{"compound": "Sc4SeN3", "space_group": "#221", "method": "PBEsol", "remark": "doubtful: the cell and its end members may not have kept one structure", "energy of mixing from ScSe and ScN in the Fm-3m structure [meV/atom]": 431.2}